Computed values

Calculations on insizwaite (platinum dibismuthide) (cell and coordinates from the r²SCAN meta-GGA) with LAK (remark: without dispersion, so weakly bound layers or chains may lie too far apart) yield a mean Fermi velocity of 6.74 ×10⁵ m/s.